{"formula": "initially bare Si(100), with buckled dimers (p(2×2)), then modified (added Cl: 8.5 per nm²)", "case": "recoil ejection of Cl from the surface, kick along the outward normal to the Cl atom, which has 1 Cl-Si bond to the surface and is outermost, 1.18 nm² cell at 0 K, one trajectory after a recoil of 4.509 eV, the departing fragment being the kicked atoms with any ligands that hung on them, less any that have broken away", "xc": "r2SCAN molecular dynamics", "remark": "may be off, as the trajectory didn't conserve energy well", "kinetic energy of the departing fragment along the surface normal at t = 10.49 fs [eV]": 3.80, "kinetic energy of the departing fragment along the surface normal at t = 23.27 fs [eV]": 2.48, "kinetic energy of the departing fragment along the surface normal at t = 39.39 fs [eV]": 1.16, "kinetic energy of the departing fragment along the surface normal at t = 105.2 fs [eV]": 0.32, "kinetic energy of the departing fragment along the surface normal at t = 176.65 fs [eV]": 0.53, "kinetic energy of the departing fragment along the surface normal at t = 243.97 fs [eV]": 0.13}
{"formula": "bare (0001) β-Si₃N₄", "case": "surface Si atom (bonded to 3 N, and to C of the adsorbate; 0.2 Å below the adsorbate-free surface's top heavy atom) beside intact adsorbed RuCp2, coverage 0.67 per nm²", "xc": "HSE06 ΔSCF on r2SCAN+rVV10 geometries", "remark": "its lab check passed, but had no case like this; the surface is metastable, as it has a lower form; partly dissociated, with a bond stretched by over 18%", "XPS chemical shift of Si 2p3/2 from the substrate component [eV]": -0.74}
{"formula": "BeTe", "sg": "F4̄3m, #216", "case": "brittle cleavage parallel to the (111) crystallographic plane, cut between atomic planes 2.45 Å apart, with Be outermost on one side and Te on the other", "xc": "PBEsol on rescaled r2SCAN geometries", "remark": "not checked against measurements", "ideal cleavage strength (rigid separation, estimated at the opening where the r2SCAN stress peaks) [GPa]": 13.5}
{"formula": "Ti", "sg": "P63/mmc", "case": "Hf on Ti's site", "xc": "r²SCAN", "remark": "not checked against measurements", "solution energy of Hf relative to bulk Hf [eV]": 0.16}
{"formula": "single Os adatom on a MoSe₂ monolayer", "xc": "rev-vdW-DF2", "remark": "the same calculation in r2SCAN+rVV10 missed its lab check on barriers; the adatom is metastable, as it's lower once it enters or rearranges the surface; assumes that the spin changes freely along the path", "E_a for hopping along the fast-diffusion direction [eV]": 1.477}
{"formula": "monoclinic HfO₂ with a fluorinated (001) face carrying bridging fluorine at an areal density of 7.6 nm⁻²", "case": "S atom (bonded to H and C, and to Hf of the surface; donating an H bond to O) of intact adsorbed EtSH, coverage 0.95 per nm²", "xc": "HSE06 ΔSCF on r2SCAN+rVV10 geometries", "remark": "its lab check passed, but had no case like this; one of several forms of this termination; the surface is metastable, as it has a lower form", "S 2p3/2 binding energy (referenced to the vacuum level of the adsorbate-free surface, calibrated to one measured line) [eV]": 169.23}
{"formula": "amorphous Al2O3 on amorphous InGaZnO4", "case": "Zn atom (bonded to 4 O at 1.94 to 2.04 Å; 3.0 Å from the defect's centre; 6.7 Å into the amorphous InGaZnO4 from the other interface) at an O vacancy with added 2 H (charge +4; 6.3 Å into the amorphous InGaZnO4 from the interface) in a stack", "xc": "PBEsol ΔSCF on HSE06 geometries", "remark": "atoms' shifts narrowly missed their lab check; one small model of the interface; includes a wider rearrangement of the stack; an unsure alignment; the passivant doesn't stay bonded at the defect", "Zn 2p chemical shift from the average binding energy in the bulk-like region of the amorphous InGaZnO₄ in the absence of the defect [eV]": 0.99, "Zn 2p initial-state shift with respect to the average binding energy in the interior of the amorphous InGaZnO₄ without the defect [eV]": 1.02, "final-state term in ΔE_B(Zn 2p), taking the interior mean of the defect-free amorphous InGaZnO₄ as zero [eV]": -0.03}
{"formula": "2H-AlN", "case": "Ti–S defect pair (Ti(Al)–S(N)), in its lowest form at each charge", "xc": "HSE06", "remark": "not checked against measurements", "change in charged-state formation energy at E_F = VBM, q = +1, hydrostatic ΔV/V = -1.5% [meV]": 317, "change in charged-state formation energy at E_F = VBM, q = +1, hydrostatic ΔV/V = +1.5% [meV]": -308, "formation enthalpy change of the defect in charge state +1 with -2% equibiaxial strain in the (001) plane, Fermi energy at the valence-band edge [meV]": 609, "formation enthalpy change of the defect in charge state +1 with +2% equibiaxial strain in the (001) plane, Fermi energy at the valence-band edge [meV]": -570, "ΔE_form (-1% strain, uniaxial stress ∥ [100], q = +1, E_F at VBM, most stable orientation) [meV]": 87, "ΔE_form (+1% strain, uniaxial stress ∥ [100], q = +1, E_F at VBM, most stable orientation) [meV]": -115}
{"formula": "InGaZnO₄", "sg": "P2/m, #10", "case": "O–O defect pair (Oᵢ–Oᵢ), with its cations ordered, net spin 1 μB at charge -1 and 0 μB at charge -2", "xc": "r²SCAN", "remark": "one charge is never the lowest (negative U); the pair isn't bound at some charges; such barriers missed their lab check, and real ones can be far lower", "classical activation energy for electron capture at charge -1, from the CC diagram [eV]": 0.06, "Marcus barrier for electron capture in charge state -1 [eV]": 0.03, "Marcus activation energy for hole capture by the defect in charge state -2 [eV]": 0.03}
{"formula": "ZrN", "sg": "Fm-3m", "case": "Sb migration by the vacancy mechanism, on Zr's site, paired with a vacancy of Zr", "xc": "PBEsol on r2SCAN geometries", "remark": "not checked against measurements", "solute–vacancy binding enthalpy at 0 K (positive when the pair is bound) [eV]": 0.27}
{"formula": "entrance-channel complex of the gas-phase Hf(OH)₃I + H₂O → Hf(OH)₄ + HI protolysis", "case": "singlet", "xc": "ωB97X-D3(BJ)", "Hf-I internuclear distance for the bond broken in going from reactants to products [angstrom]": 2.77, "Hf-I Mayer bond order (bond broken by the reaction)": 0.84, "H-O internuclear distance for the bond broken in going from reactants to products [angstrom]": 0.97, "H-O Mayer bond order (bond broken by the reaction)": 0.95, "r_Hf–O (bond formed during the reaction) [angstrom]": 2.37, "MBO of the Hf–O bond that forms in the reaction": 0.34}
{"formula": "amorphous In-Ga-Zn oxide (In:Ga:Zn = 3:1:1)", "case": "In atom (with a share of the trapped electrons; neighbours O at 2.15, 2.20, 2.24, 2.27 and 2.44 Å; nearest metal In at 2.93 Å; 1.95 Å from the defect) at an O vacancy (charge 0; the missing O was bonded to 3 In and 1 Zn; nearest metals In at 2.0 Å, In at 2.1 Å, Zn at 2.5 Å, In at 2.7 Å and Zn at 2.9 Å)", "xc": "r²SCAN", "remark": "not checked against measurements; a learned potential made the glass; it may ionize in a larger cell; with the core hole its sign may differ", "initial-state chemical shift of the In 1s binding energy from its mean in the defect-free film [eV]": 0.18, "defect-induced initial-state shift in the In 1s binding energy of the same atom [eV]": 0.27}